HISS+SOC run on zinc lead fluoride ZnPbF₆ (space group R3̄, rhombohedral), (112̄0) surface, t_film = 13.1 Å finished: conduction band minimum below the vacuum level = 6.59 eV
r²SCAN run on Tl3In2I5 (space group C2/m), (110) surface, 9.2 Å film finished: conduction band minimum below the vacuum level = 2.88 eV
HISS run on rubidium europium sulfide RbEuS₂ (space group R3̄m, rhombohedral), (112̄0) surface, t_film = 4.1 Å (remark: doubtful: this k-mesh is coarse for a metal) finished: conduction band minimum below the vacuum level = 3.31 eV
HLE16 run on PdGeS₃ (space group Cmc2₁, orthorhombic), two-dimensional crystal, number of layers: 2 finished: conduction band minimum below the vacuum level = 6.40 eV
PBEsol run on yttrium indium vanadium oxide YInV₂O₈ (space group I4̄m2, tetragonal), (100) surface, t_film = 7.0 Å finished: conduction band minimum below the vacuum level = 4.80 eV
WC run on Rb₅ClI₄ (space group Immm, orthorhombic), (001) surface, t_film = 12.7 Å finished: conduction band minimum below the vacuum level = 1.13 eV
HSE06 run on In₆Ga₂TeSe₇, In-site Hg (site 3 of 6) in a sheet, on 1 of 12 sublattice sites (remark: doubtful) finished: conduction band minimum below the vacuum level = 5.61 eV
vdW-DF2 run on ScIn3S6 (space group P21/m), (010) surface, 5.7 Å film finished: conduction band minimum below the vacuum level = 5.57 eV
LDA run on tungsten rhenium sulfide WReS₄, two-dimensional crystal finished: conduction band minimum below the vacuum level = 5.87 eV
PBEsol+D3(BJ) run on Cu₂CdGeSSe₃ (space group Cm, monoclinic), (010) surface, t_film = 16.0 Å finished: conduction band minimum below the vacuum level = 4.80 eV
PBEsol run on Hg₃STe₂ (space group Imm2, orthorhombic), (100) surface, t_film = 8.9 Å finished: conduction band minimum below the vacuum level = 4.40 eV
HSEsol run on Mg2AgInS4 (space group Cm), (010) surface, 10.1 Å film finished: conduction band minimum below the vacuum level = 3.98 eV